DFT results

Q: What does r²SCAN give for FeNiSi (Pnma) (no spin)?
A: The formation energy is -0.17 eV per atom.